First-principles data

At the r2SCAN level, Sc4CoRu [I422, #97] shows a formation energy per atom of -0.29 eV atom⁻¹. At the r2SCAN level, Au4In3Sn3 [P3m1, #156] shows a formation energy per atom of -0.20 eV atom⁻¹. According to r2SCAN+rVV10, Ba2PdPt3Bi4 [P-4m2] has a formation energy per atom of -0.69 eV atom⁻¹. At the r2SCAN level, Sc2HfZrN4 [P2/m, #10] shows a formation energy per atom of -2.10 eV atom⁻¹. According to r2SCAN, K2TlPuO6 [Fm-3m, #225] has a formation energy per atom of -1.92 eV atom⁻¹. At the r2SCAN level, U4CoGa12 [Im-3m, #229] shows a formation energy per atom of -0.41 eV atom⁻¹. According to r2SCAN, AuTc(PO4)2 [P-1] has a formation energy per atom of -1.76 eV atom⁻¹. According to r2SCAN, RbCoUN3 [P2_1/m, #11] has a formation energy per atom of -0.77 eV atom⁻¹.